## monoclinic Ga4Se3Te3(010) slab (space group Cm), 8.1 Å film
r2SCAN meta-GGA results
γ_surf: 0.32 J/m^2

## La6BiSe5 (space group C2/m), S substituting for Se (site 1 of 3), 1 in 15
DFT-LDA results
remark: doubtful: it includes the strain energy of another functional's geometry
ΔE_sub: -0.54 eV